With r²SCAN, we obtain for Co4AsP3Se4 (space group Cm) an average volume per atom of 15.2 Å³ per atom. Calculations on K3Tl3H4F2 (space group C2) (same cell size and shape as Cs3K3H4F2) with r2SCAN+D3(BJ)-ATM+SOC yield a mh* (harmonic average over directions) of 0.707 m0. Calculations on CuRh2Te4 (space group Fd-3m) with r²SCAN yield a formation energy of -0.41 eV/atom. With DFT-LDA, we obtain for Mo3C2 (space group Cmcm) a DOS near EF (about ±0.2 eV) of 0.417 states/eV per atom. With AM05, we obtain for CoNi2CuSn4 (space group P3m1) a DOS near EF (about ±0.2 eV) of 0.596 states/eV per atom. Calculations on ordered MgSb0.5As1.5 (space group Cmc21) (under an applied pressure of 2 GPa) with M08-HX yield a calculated Eg (direct) of 3.579 eV. With revTPSS, we obtain for WRu2Pt (space group Amm2) ((001) plane strained biaxially by -3%) an average volume per atom of 13.8 Å³ per atom. With DFT-LDA, we obtain for tantalum monoboride (TaB) (space group Fm-3m) (same cell size and shape as TaC) a DOS near EF (about ±0.2 eV) of 0.175 states/eV per atom and a mean carrier speed at the Fermi energy of 6.699 10⁵ m/s.